| Crystal | Space group | Case | Method | Remark | Result | lab value |
|---|---|---|---|---|---|---|
| ordered W₀.₅Mo₀.₅S₂ | - | free-standing 2D crystal, +1.5% uniaxial strain along a shortest lattice vector | DFT-PBE | - | lattice parameter a 3.234 angstrom; lattice parameter b 5.499 angstrom; average nearest-neighbor distance 2.411 angstrom; out-of-plane distance between the outermost atoms 3.121 angstrom; shortest Mo nearest-neighbour distance 2.416 angstrom; maximum distance from Mo to its first-shell neighbors 2.423 angstrom | - |
| NaYAsBr | R3m | - | DFT (LDA) | - | lattice parameter a 4.123 angstrom; length of lattice vector c 20.62 angstrom; ρ 4.378 g/cm3; average nearest-neighbor distance 2.841 angstrom; shortest Na nearest-neighbour distance 2.873 angstrom; maximum distance from Na to its first-shell neighbors 3.137 angstrom | - |
| rhombohedral ordered In₀.₅Ga₀.₅P₀.₇₅As₀.₂₅ | #160 | +2% uniaxial strain along [0001] | DFT-r2SCAN | - | lattice parameter a 4.030 angstrom; length of lattice vector c 40.73 angstrom; ρ 4.670 g/cm3; average nearest-neighbor distance 2.469 angstrom; shortest Ga nearest-neighbour distance 2.392 angstrom; maximum distance from Ga to its first-shell neighbors 2.467 angstrom | - |
| monoclinic ordered In₀.₆Al₀.₂Ga₀.₂As | #8 | -0.5% uniaxial strain along [010] | DFT-PBEsol | - | lattice parameter a 21.71 angstrom; lattice parameter b 4.161 angstrom; length of lattice vector c 5.934 angstrom; ρ 5.253 g/cm3; average nearest-neighbor distance 2.507 angstrom; shortest Al nearest-neighbour distance 2.453 angstrom | - |
| orthorhombic ordered In₀.₂Al₀.₈As₀.₈Sb₀.₂ | #44 | +1.2% uniaxial strain along [100] | DFT (LDA) | - | lattice parameter a 4.165 angstrom; lattice parameter b 4.115 angstrom; length of lattice vector c 28.88 angstrom; ρ 4.323 g/cm3; average nearest-neighbor distance 2.495 angstrom; shortest Al nearest-neighbour distance 2.458 angstrom | - |
| monoclinic TaVO₅ | #11 | at 10 GPa | DFT-r2SCAN | - | lattice parameter a 3.831 angstrom; lattice parameter b 3.664 angstrom; length of lattice vector c 12.23 angstrom; ρ 6.033 g/cm3; average nearest-neighbor distance 1.792 angstrom; shortest V nearest-neighbour distance 1.600 angstrom | - |
| monoclinic Hf₂TiVN₄ | #10 | -0.8% biaxial strain in the (001) plane | DFT-PBE | - | lattice parameter a 5.276 angstrom; lattice parameter b 3.106 angstrom; length of lattice vector c 5.440 angstrom; ρ 10.12 g/cm3; average nearest-neighbor distance 2.175 angstrom; shortest Hf nearest-neighbour distance 2.211 angstrom | - |
| 3R-WS₂ | - | -3% biaxial strain in the (0001) plane | PBE+D3(BJ) | - | lattice parameter a 3.062 angstrom; length of lattice vector c 18.38 angstrom; ρ 8.273 g/cm3; average nearest-neighbor distance 2.390 angstrom; shortest W nearest-neighbour distance 2.390 angstrom; maximum distance from W to its first-shell neighbors 2.390 angstrom | unstrained WS2 (3R, R3m): density 7.73 g/cm³; unstrained WS2 (rhombohedral, R3m): a = 3.162, c = 18.5 Å |
| tetragonal CsRbMnCl₄ | #107 | no spin | DFT-PBE | - | lattice parameter a 4.875 angstrom; length of lattice vector c 16.70 angstrom; ρ 3.474 g/cm3; average nearest-neighbor distance 2.694 angstrom | - |
| NaCl-type BaS | - | - | DFT-PBEsol | - | lattice parameter a 6.343 angstrom; ρ 4.410 g/cm3; average nearest-neighbor distance 3.171 angstrom; minimum Ba–neighbor distance d_min 3.171 angstrom | a = 6.363 Å (cubic), density 4.25 g/cm³ |
| Ga3Al2AsSb4 | Cm | - | DFT-PBEsol | - | lattice parameter a 14.16 angstrom; lattice parameter b 4.283 angstrom; length of lattice vector c 10.46 angstrom; ρ 4.965 g/cm3; average nearest-neighbor distance 2.578 angstrom; lattice angle β of the conventional cell 119.6 ° | - |
| SrAl2ZrO6 | R32 | - | DFT-r2SCAN | - | lattice parameter a 5.262 angstrom; length of lattice vector c 12.78 angstrom; ρ 5.343 g/cm3; average nearest-neighbor distance 1.958 angstrom | - |
| cubic Nb₄AlTe₈ | #216 | -1.5% biaxial strain in the (111) plane | DFT-PBEsol | - | lattice parameter a 11.03 angstrom; ρ 7.040 g/cm3; average nearest-neighbor distance 2.664 angstrom; shortest Te nearest-neighbour distance 2.617 angstrom; maximum distance from Te to its first-shell neighbors 2.976 angstrom; out-of-plane strain normal to (111) 1.894 % | - |
| CuAu-ordered GaAs₀.₅Sb₀.₅ | - | +3% biaxial strain in the (001) plane | DFT-PBEsol | - | lattice parameter a 4.303 angstrom; length of lattice vector c 5.728 angstrom; ρ 5.263 g/cm3; average nearest-neighbor distance 2.560 angstrom; shortest Sb nearest-neighbour distance 2.638 angstrom; maximum distance from Sb to its first-shell neighbors 2.638 angstrom | - |
| monoclinic MgZn₅O₆ | #8 | -1.2% uniaxial strain along [100] | DFT-PBE | - | lattice parameter a 16.83 angstrom; lattice parameter b 3.305 angstrom; length of lattice vector c 5.288 angstrom; ρ 5.049 g/cm3; average nearest-neighbor distance 1.991 angstrom; shortest Mg nearest-neighbour distance 1.978 angstrom | - |
| orthorhombic BeBrCl | #55 | -1% uniaxial strain along [001] | PBE+D3(BJ) | - | lattice parameter a 5.394 angstrom; lattice parameter b 10.27 angstrom; length of lattice vector c 5.284 angstrom; ρ 2.822 g/cm3; average nearest-neighbor distance 2.078 angstrom; shortest Br nearest-neighbour distance 2.184 angstrom | - |
| TaNb5N6 | P-62m | - | DFT-PBEsol | - | lattice parameter a 5.118 angstrom; length of lattice vector c 5.514 angstrom; ρ 9.684 g/cm3; average nearest-neighbor distance 2.186 angstrom; shortest Ta nearest-neighbour distance 2.180 angstrom; maximum distance from Ta to its first-shell neighbors 2.180 angstrom | - |
| alpha-Cr | - | - | DFT-PBE | doubtful | lattice parameter a 2.848 angstrom; ρ 7.476 g/cm3; average nearest-neighbor distance 2.466 angstrom; minimum Cr–neighbor distance d_min 2.466 angstrom | a = 2.884 Å (bcc, X-ray diffraction), density 7.1 g/cm³ (bcc) |
| orthorhombic K₄CdMn₃F₁₂ | #65 | - | PBE+U | - | lattice parameter a 8.629 angstrom; lattice parameter b 17.24 angstrom; length of lattice vector c 4.327 angstrom | - |
| hexagonal ordered Si₀.₅Ge₀.₅ | #187 | -2% uniaxial strain along [11-20] | DFT-PBEsol | - | lattice parameter a 3.898 angstrom; length of lattice vector c 6.457 angstrom; ρ 3.988 g/cm3; average nearest-neighbor distance 2.369 angstrom; shortest Si nearest-neighbour distance 2.361 angstrom; maximum distance from Si to its first-shell neighbors 2.392 angstrom | - |
| tetragonal Au₂ZnGeS₄ | #121 | at 4.5 GPa | DFT-PBEsol | - | lattice parameter a 5.248 angstrom; ρ 6.902 g/cm3; average nearest-neighbor distance 2.297 angstrom; shortest S nearest-neighbour distance 2.242 angstrom; maximum distance from S to its first-shell neighbors 2.434 angstrom; (V − V0)/V0 -5.038 % | - |
| Co5PdNi4 | P3m1 | -2.25% biaxial strain in the (0001) plane | DFT-PBEsol | - | lattice parameter a 2.446 angstrom; length of lattice vector c 20.39 angstrom; ρ 9.990 g/cm3; average nearest-neighbor distance 2.431 angstrom; shortest Ni nearest-neighbour distance 2.425 angstrom; maximum distance from Ni to its first-shell neighbors 2.660 angstrom | - |
| trigonal Ge₂As₂Te₅ | #164 | +0.5% uniaxial strain along [11-20] | rev-vdW-DF2 | - | lattice parameter a 4.152 angstrom; length of lattice vector c 16.64 angstrom; ρ 6.220 g/cm3; average nearest-neighbor distance 2.915 angstrom; shortest Ge nearest-neighbour distance 2.957 angstrom; maximum distance from Ge to its first-shell neighbors 2.986 angstrom | unstrained Ge2As2Te5 (trigonal, P-3m1): a = 4.084, c = 17.01 Å, density 6.3 g/cm³ (X-ray density) |
| orthorhombic ordered Mg₀.₂Cd₀.₈Te | #44 | +3.6% biaxial strain in the (010) plane | DFT-PBE | - | lattice parameter a 4.838 angstrom; lattice parameter b 22.66 angstrom; length of lattice vector c 6.827 angstrom; ρ 4.933 g/cm3; average nearest-neighbor distance 2.874 angstrom; shortest Cd nearest-neighbour distance 2.887 angstrom | - |